Computed values

ωB97M-V/SMD//B3LYP-D4 with no outer waters gives [MoOF(OH)$_3$(H$_2$O)]⁻(aq) (distorted octahedral, doublet) a Wiberg bond order from Mo to F of 0.50, a Wiberg bond order from Mo to oxo of 1.78, a lowest Wiberg bond order from Mo to hydroxide of 0.64, a highest Wiberg bond order from Mo to hydroxide of 0.67 and a Wiberg bond order from Mo to water of 0.10.